Computed values

Compound; Symmetry; Functional; Resistivity times mean free path along worst axis [×10⁻¹⁶ Ω m²]
Sc2Mg2Au3; R-3m; DFT-r2SCAN; 18.5
Sr2Zn3Al4Si; P-4m2; DFT-r2SCAN; 33.0
NbAuAl; P-6m2; DFT-r2SCAN; 19.0
ZrFe4Ge6; I-42m; DFT-r2SCAN; 783